First-principles data

W2MoSi6 (C222), +2.4% biaxial strain in the (100) plane, other dimensions held; HSE; calculated smallest direct gap: 0.979 eV
rock-salt TiN (Fm-3m); LDA; density of states within about 0.2 eV of the Fermi level: 0.389 states/eV per atom; mean Fermi velocity: 7.541 10⁵ m/s